Computed values

The band of the bend of NH bonded to two Si (mixed with the torsion of OH bonded to Si; the lower in wavenumber of 2 such; one mode per cell) at the reacting site before the step O-H* + SiMe3(NMe2) → O-SiMe3* + HNMe2 on β-Si<sub>3</sub>N<sub>4</sub>(0001) surface terminated with 6.0 OH and 6.0 NH per nm² (cell area 1.5 nm²) was studied in rev-vdW-DF2 (remark: not checked against measurements), where its infrared band strength per cell for out-of-plane polarisation equals 6.6 km/mol.
Within PBEsol, the band of the symmetric C-H stretch of CH3 bonded to Si (the lower in wavenumber of 2 such; one mode per cell) at the reacting site after the step O-H* + HfCl4 → O-HfCl3* + HCl on α-cristobalite SiO2(101) with 2.4 OSiMe3 and 2.4 OH per nm² (1.6 nm² cell) (remark: not checked against measurements; one of several forms of this termination; the product may have lower forms; rough, from few k-points) is found to have an I<sub>IR</sub> per cell (in-plane, x + y) of 58 km/mol.
Within rev-vdW-DF2, the band of the bend of SiH bonded to three Si (4 modes per cell) at the reacting site after the step H2O(g) → OH* + H* (at two bonded surface atoms (bare Si and bare Si)) on Si(110) surface with all other sites capped by H (cell area 1.3 nm²) (remark: not checked against measurements; the product may have lower forms) is found to have an infrared band strength per cell for out-of-plane polarisation of 2.8 km/mol.
Within PBEsol, the band of the Hf-O stretch of O bonded to Hf and Si (mixed with the motion of the slab's own bonds; one mode per cell) at the reacting site after the step O-H* + Hf(NMe2)4 → O-Hf(NMe2)3* + HNMe2 on Si<sub>0.5</sub>Ge<sub>0.5</sub>(100) dimer row with OH on Si and H on Ge in every dimer, alternating side to side (cell area 1.2 nm²) (remark: not checked against measurements; one random arrangement of the alloy; the product may have lower forms; rough, from few k-points) is found to have an I<sub>IR</sub> per cell (in-plane, x + y) of 11 km/mol.
The band of the Mo-O stretch of O bonded to Mo (one mode per cell) at the reacting site after the step O-MoO2Cl* + H2O → O-MoO2(OH)* + HCl (earlier: MoO2Cl2 binds at O-H and loses Cl as HCl) on amorphous InGaZnO<sub>4</sub> with a surface OH density of 6.9 nm⁻² (cell area 1.2 nm²) was studied in rev-vdW-DF2 (remark: not checked against measurements; one small patch, and a learned potential made the glass; the product may have lower forms), where its infrared band strength per cell for out-of-plane polarisation equals 9.7 km/mol.
Within r²SCAN+rVV10, the band of the rock of CH3 bonded to N (mixed with the wag of CH2 bonded to two Mo and N; 2 modes per cell) at the reacting site after the step NMe2* → MeN=CH2* + H* (earlier: NMe2 is adsorbed alone) on bare molybdenum (110) substrate (cell area 1.1 nm²) (remark: not checked against measurements; the product may have lower forms) is found to have an infrared band strength per cell for out-of-plane polarisation of 1.0 km/mol.
The band of the O-H stretch of hydrogen-bonded OH bonded to two Al (3 modes per cell) at the reacting site after the step O-H* + SiCl4 → O-SiCl3* + HCl on hydroxylated α-Al2O3(0001), with 15.3 bridging OH per nm² (1.4 nm² cell) was studied in PBEsol (remark: not checked against measurements; the product may have lower forms), where its infrared band strength per cell for out-of-plane polarisation equals 350 km/mol.
Within rev-vdW-DF2, the band of the up-and-down vibration of H bonded to three Rh (one mode per cell) at the reacting site after the step N2H4 → NHNH2* + H* (N2H4 dissociates at a bond to H) on bare rhodium (111) substrate (cell area 1.0 nm²) (remark: not checked against measurements; the product may have lower forms) is found to have an infrared band strength per cell for out-of-plane polarisation of 0.1 km/mol.
The band of the antisymmetric deformation of CH3 bonded to Si (mixed with the antisymmetric deformation of CH3 bonded to N; 6 modes per cell) at the reacting site after the step SiMe3(NMe2) → SiMe3* + NMe2* on bare silver (111) substrate (cell area 1.2 nm²) was studied in rev-vdW-DF2 (remark: not checked against measurements; the product may have lower forms), where its infrared band strength per cell for out-of-plane polarisation equals 2.7 km/mol.
Within PBEsol, the band of the antisymmetric deformation of CH3 bonded to Si (mixed with the umbrella of CH3 bonded to N; 4 modes per cell) at the reacting site after the step SiMe2(NMe2)2 → SiMe2(NMe2)* + NMe2* on clean monoclinic HfO<sub>2</sub>(-111) surface (cell area 1.3 nm²) (remark: not checked against measurements; the product may have lower forms) is found to have an infrared band strength per cell for out-of-plane polarisation of 2.8 km/mol.
Within r²SCAN+rVV10, the band of the umbrella of CH3 bonded to C (2 modes per cell) at the reacting site after the step ZnEt2 → ZnEt* + Et* on bare Ru(0001) (1.0 nm² cell) (remark: not checked against measurements; the product may have lower forms) is found to have an infrared band strength per cell for out-of-plane polarisation of 3.7 km/mol.
The band of the rock of CH3 bonded to Si (mixed with the wag of SiH2 bonded to C and Ge; 2 modes per cell) at the reacting site after the step SiH3CH3(g) → SiH2CH3* + H* (at the two atoms of one dimer (bare Ge and bare Ge)) on clean Ge(001)-2×1 (2.6 nm² cell) was studied in r²SCAN+rVV10 (remark: not checked against measurements; the product may have lower forms), where its infrared band strength per cell for out-of-plane polarisation equals 100 km/mol.
Within PBEsol, the band of the Al-N stretch of NH2 bonded to Al (mixed with the motion of the slab's own bonds; rock of NH2 bonded to Al; 4 modes per cell) at the reacting site before the step N-H* + Hf(NMe2)4 → N-Hf(NMe2)3* + HNMe2 on saturated AlN(10-10) with one Al–NH<sub>2</sub> bond per topmost Al and one N–H bond per topmost N (cell area 0.9 nm²) (remark: not checked against measurements; rough, from few k-points) is found to have an I<sub>IR</sub> per cell (in-plane, x + y) of 88 km/mol.
The band of the N-H stretch of hydrogen-bonded NH2 bonded to Ga (one mode per cell) at the reacting site after the step N-H* + SiMe3(NMe2) → N-SiMe3* + HNMe2 on saturated GaN(10-10) with one Ga–NH<sub>2</sub> bond per topmost Ga and one N–H bond per topmost N (cell area 1.0 nm²) was studied in PBEsol (remark: not checked against measurements; another conformer than in r2SCAN+rVV10; the product may have lower forms; rough, from few k-points), where its I<sub>IR</sub> per cell (in-plane, x + y) equals 390 km/mol.
The band of the twist of CH2 bonded to C and Ir (mixed with the bend of CH bonded to two C, Ir and Pt; one mode per cell) at the reacting site after the step Pt(MeCp)Me3 → C9H15Pt* + H* (Pt(MeCp)Me3 dissociates at a C-H bond of the ring's methyl) on bare Ir(111) (1.0 nm² cell) was studied in r²SCAN+rVV10 (remark: not checked against measurements; the product may have lower forms), where its infrared band strength per cell for out-of-plane polarisation equals 0.0 km/mol.
Within r²SCAN+rVV10, the band of the antisymmetric deformation of CH3 bonded to Si and W (mixed with the umbrella of CH3 bonded to N; the higher in wavenumber of 2 such; 2 modes per cell) at the reacting site after the step SiMe3(NMe2) → SiMe3* + NMe2* on bare W(110) (1.1 nm² cell) (remark: not checked against measurements; the product may have lower forms) is found to have an infrared band strength per cell for out-of-plane polarisation of 0.3 km/mol.